First-principles data

We ran r²SCAN on Th2Pt4InSn [P-3m1] and found that its enthalpy of formation is -1.07 eV/atom.

We ran r2SCAN+rVV10 on TlCu3Se2 [C2/m] and found that its K0 is 53 GPa.

When Cs2Li2HfO4 [Cmce, no. 64] is calculated with HSE, the calculated lowest direct bandgap is 4.69 eV, the calculated band gap in the presence of spin-orbit coupling is 4.69 eV, the mass density is 4.90 g cm⁻³ and the E_hull (compound itself excluded from the hull) is 25 meV per atom.

When LiBe3B4N [P-6m2, no. 187] is calculated with r²SCAN, the volume per atom is 7.7 Å^3/atom.